Calculated properties

zabuyelite (lithium carbonate) (space group C2/c), ε_biax = +1.6% in the (001) plane
functional: SevenNet-0 (machine-learned potential)
energy relative to the unstrained cell: 1.730 meV/atom
mean in-plane stress, positive in tension: 1.677 GPa

Al3AsSb2 (space group P3m1)
functional: DFT (PBE)
calculated band gap: 0.16 eV